Task: estimate the PBEsol result for ordered K0.75Na0.25H (space group Pm-3m) (remark: doubtful: the cell and its end members may not have kept one structure).
Answer: energy of mixing ΔE_mix (reference states: NaH and KH, both in space group Fm-3m) 33.58 meV per atom